Computed values

Cl diffusion along the Σ11 (113)[1-10] symmetric tilt grain boundary in fcc Rh was studied in RPBE (remark: the same calculation in r2SCAN missed its lab check), where its segregation energy from its most stable site in bulk Rh (negative if bound) equals -0.73 eV.
Within r2SCAN, Pd diffusion along the coincidence interface of Rh(111) with O-terminated α-quartz SiO2(0001) (matched at 13:4 surface cells, rotated by 13.9°, SiO2 strained by -1.5% and -1.5%) (remark: this method missed its lab check; an idealized interface) is found to have a segregation energy from its most stable site in bulk Rh (negative if bound) of -0.53 eV.